First-principles data

crystal  space group  case  functional  remark  E_form [eV]
NaLiMnS2  P1  neutral lithium-on-sodium antisite defect, 30-atom supercell, referenced to the pure elements  PBEsol  doubtful: it relaxed to a cell whose proportions differ from the given one's by over 8%  0.0
TaNiSi  P-62m  neutral Si vacancy (next to 3 Ni and 6 Ta), 27-atom cell, from the pure elements  r2SCAN  -  3.0
Mg2Zn4S5Se  Cm  neutral sulfur-site vacancy (site 3 of 5), 36-atom supercell, referenced to the pure elements  r2SCAN+D3(BJ)-ATM  -  4.2
PdAu3Ag5Sn3  P3m1  neutral silver-site vacancy (site 3 of 5), 48-atom supercell, referenced to the pure elements  r2SCAN+SOC  doubtful: it includes the strain energy of another functional's geometry  1.1
Ba2Au3Cu  Fmmm  neutral H interstitial, 36-atom cell, from the pure elements  r2SCAN+SOC  doubtful: it includes the strain energy of another functional's geometry  -0.1
TiPt2Se3Te3  P3m1  neutral platinum-site vacancy (next to 3 Se and 3 Te), 36-atom supercell, referenced to the pure elements  rVV10  -  2.5
SrCa3Rh  P-1  neutral Rh vacancy, 30-atom cell, from the pure elements  PET-MAD-S 1.6 (machine-learned potential)  -  1.3
CaAu7  Fm-3m  neutral calcium-on-gold antisite defect (next to 10 Au and 2 Ca), 32-atom simulation cell, Ca-rich chemical potentials  PBEsol  -  -1.3
Zr6SnBi2  P31m  neutral zirconium-site vacancy (4-fold site), 27-atom supercell, referenced to the pure elements  LDA  doubtful: it includes the strain energy of another functional's geometry  1.2
Y4AsP2  P21/m  neutral P vacancy, 28-atom cell, from the pure elements  PET-MAD-S 1.6 (machine-learned potential)  -  4.0
Ba2Ga3Sn  Pmm2  neutral barium-site vacancy (next to 10 Ga and 2 Sn), 24-atom supercell, referenced to the pure elements  r2SCAN  -  3.1
CaAg3Ga2  P6/mmm  neutral gallium-site vacancy, 36-atom supercell, referenced to the pure elements  PET-MAD-S 1.6 (machine-learned potential)  -  1.0
In3AlN4  Amm2  neutral interstitial oxygen atom, 32-atom supercell, referenced to the pure elements  TPSS  doubtful: it includes the strain energy of another functional's geometry  -0.3
Ga4P3Sb  P3m1  neutral phosphorus interstitial, 32-atom supercell, referenced to the pure elements  r2SCAN  doubtful  2.8
Mg14GaSn  Amm2  neutral magnesium-site vacancy (site 6 of 7), 32-atom supercell, referenced to the pure elements  LDA  doubtful: it includes the strain energy of another functional's geometry  0.6
Hf6ZrNbN8  Cm  neutral N vacancy (site 7 of 8), 48-atom cell, from the pure elements  PBEsol  -  3.3